Calculated properties

| formula | space group | case | functional | remark | result |
|---|---|---|---|---|---|
| wurtzite GaN | #186 | complex of substitutional F on the N site and substitutional P on the N site, net charge +2 e | r2SCAN | such values missed their lab check, which had only other elements | initial-state Ga 2p core-level binding energy shift relative to the pristine crystal for an atom 1.5 Å from the defect center 1.66 eV; initial-state Ga 2p core-level binding energy shift relative to the pristine crystal for an atom 2.4 Å from the defect center 0.94 eV; Ga 2p ΔBE (initial state, defective minus perfect crystal, 2-atom average at 2.7 Å from the defect center) 1.56 eV; Ga 2p ΔBE (initial state, defective minus perfect crystal, 2-atom average at 3.4 Å from the defect center) 0.72 eV; initial-state Ga 2p core-level binding energy shift relative to the pristine crystal for an atom 3.6 Å from the defect center 1.46 eV |
| beta-Ga2O3 | #12 | complex of substitutional C on the O site and substitutional N on the O site, +3 charge state, on the oxygen site with 3 gallium neighbors between 1.84 and 1.94 Å | r2SCAN | such values missed their lab check, which had only other elements | initial-state Ga 2p core-level binding energy shift relative to the pristine crystal for an atom 2.1 Å from the defect center 1.25 eV; initial-state Ga 2p core-level binding energy shift relative to the pristine crystal for an atom 2.5 Å from the defect center 1.32 eV; initial-state ΔEB(Ga 2p), defective minus perfect crystal, for a single atom 2.7 Å from the defect centre (lower signed value of 2 site types there) 0.91 eV; initial-state Ga 2p core-level binding energy shift relative to the pristine crystal for an atom 2.7 Å from the defect center (higher value of 2 inequivalent site types at that distance) 1.98 eV; initial-state Ga 2p core-level binding energy shift relative to the pristine crystal for an atom 3.0 Å from the defect center 1.56 eV; initial-state Ga 2p core-level binding energy shift relative to the pristine crystal for an atom 3.4 Å from the defect center 1.24 eV |